Simulation summary

- Sr2F3Cl (R3m): SevenNet-0 (machine-learned potential) shear modulus (Hill average) 19.82 GPa, Young's modulus (Hill average) 51.42 GPa, elastic constant C11 84.20 GPa, elastic constant C12 32.45 GPa, elastic constant C13 26.39 GPa, elastic constant C33 52.75 GPa
- Sc2O2Se (I4/mmm): MACE-MPA-0 (machine-learned potential) shear modulus (Hill average) 30.02 GPa, Young's modulus (Hill average) 80.58 GPa, elastic constant C11 213.2 GPa, elastic constant C12 47.02 GPa, elastic constant C13 29.45 GPa, elastic constant C33 144.8 GPa